Simulation summary

Calculations on Be on Al's site next to Sc on Al's site in wurtzite AlN (P63mc) (charge +1, spin 1, about C1 symmetry, nucleus: Al with 4 N at 1.87 to 1.90 Å, 1.89 Å from the atom with the most spin) with r2SCAN on HSE06 geometries yield a ²⁷Al CQ of 4.73 MHz and a site spin magnetisation (Voronoi-cell integration) of -0.004 electrons.
Calculations on a sodium-on-aluminum substitution (Na_Al) in alpha-Al2O3 (charge -1, spin 1/2, about C1 symmetry, nucleus: Al with 6 O at 1.84 to 2.01 Å, 1.87 Å from the atom with the most spin) with DD-PBE0 on HSE06 geometries yield a ²⁷Al CQ of -2.14 MHz and a site spin magnetisation (Voronoi-cell integration) of -0.004 electrons.